Calculated properties

Cu2HgGeTe3S [Cm, monoclinic] by r2SCAN → energy of mixing from Cu2HgGeS4 and Cu2HgGeTe4 in the I-42m structure 21.48 meV/atom
Cu2HgGeTe2S2 [Fmm2, orthorhombic] by r2SCAN → energy of mixing from Cu2HgGeS4 and Cu2HgGeTe4 in the I-42m structure 48.78 meV/atom